Simulation summary

crystal; case; functional; remark; Ta 4f7/2 CLS relative to the substrate component [eV]
bare, distorted (100) surface of cubic TaN; "surface Ta atom (bonded to 5 N, and to F of the adsorbate; 0.7 Å below the adsorbate-free surface's top heavy atom) beside intact adsorbed CHF3, coverage 0.65 × 10¹⁴ cm⁻²"; RPBE ΔSCF on r2SCAN+rVV10 geometries; "its lab check passed, but had no case like this; the thin slab distorts; the surface is metastable, as it has a lower form; the slab is probably too thin, so it may be 0.4 eV off"; -0.13